First-principles data

The (11-20) face of MoTaSi2C4 (P3m1) (t_film = 4.7 Å) was studied in HSE06 hybrid DFT, where its theoretical E_gap equals 0.0 eV.
A neutral silicon vacancy defect (v(Si)) (site 7 of 8) in GeSi4C2 (Cm) (42-atom host supercell, chemical potentials taken from the elemental phases) was studied in PET-MAD-S 1.6 (machine-learned potential), where its E_f equals 2.8 eV.
InZnRbAs2 (C2/m) was studied in r2SCAN meta-GGA, where its atomic volume equals 29 Å3/atom.
Within GGA-PBEsol, PtBa2Si (Amm2) is found to have an atomic volume of 30 Å3/atom.
Within GGA-PBEsol, Sc5ZrRu6 (Immm) is found to have a ΔH_f of -0.5 eV per atom.
Within r2SCAN+D3(BJ), Mo2Sn2S5Se3 (Cm) is found to have an electron effective mass m* of 1.45 m₀.
Germanium substituting for gallium (Ge(Ga)) in GaCo7 (Fm-3m) (1-in-4 replacement) was studied in PBEsol+DMFT, where its largest long-lived d-shell local moment in the paramagnetic state equals 0.774 μ_B and its max. d-shell μ_inst equals 1.632 μ_B.
Within GGA-PBEsol, lead substituting for aluminum (Pb(Al)) (next to 6 Al, 2 Cu and 6 Ru) in Al6CuRu5 (C2/m) (1-in-12 replacement) is found to have a substitution energy of 2.9 eV.
Pd3PtFe4 (Cmmm) was studied in r2SCAN meta-GGA, where its electronic density of states near the Fermi level (within about 0.4 eV) equals 0.599 states/eV per atom, its spin polarization P close to the Fermi level equals -56.97 % and its max. atomic spin moment m_s equals 3.174 μ_B.
Lanthanum substituting for strontium (La(Sr)) in Bi6CaSr (P4/mmm) (1-in-4 replacement) was studied in r2SCAN meta-GGA (remark: doubtful), where its electronic density of states near the Fermi level (within about 0.4 eV) equals 0.544 states/eV per atom.
Within vdW-DF3-opt1, Al2NiSr (R3m) is found to have a theoretical E_gap of 0.0 eV.
The (10-10) surface of CsIBr2 (R-3m) (3.7 Å film) was studied in HSE12 (remark: doubtful: a label or description may not fit the structure that was computed), where its electron affinity (EA) equals 3.4 eV.
Within r2SCAN+D3(BJ), a nanosheet of SnHfS2Te2 (P2/m) (2-layer-thick film) (remark: doubtful) is found to have a work function of 5.4 eV.
Within GGA-PBEsol, a neutral titanium vacancy defect (v(Ti)) in Pd3Ti (I4/mmm) (32-atom simulation cell, Pd-rich chemical potentials) is found to have an E_f of 1.5 eV.
MoV2B6 (P6/mmm) was studied in HSE06 hybrid DFT, where its electronic density of states near the Fermi level (within about 0.4 eV) equals 0.287 states/eV per atom.
A neutral antimony vacancy defect (v(Sb)) in full-Heusler AuBa2Sb (supercell size: 32 atoms) was studied in GGA-PBEsol (remark: doubtful), where its total magnetic moment per cell equals 0.175 μ_B and its max. atomic spin moment m_s equals 0.011 μ_B.